GeBi2Se4 (I-4m2)
functional: r2SCAN meta-GGA
volume: 27.7 A^3/atom

Zn₃Hg₃Se₅Te (C2/m, monoclinic)
functional: PET-MAD-S 1.6 (machine-learned potential)
volume: 23.0 A^3/atom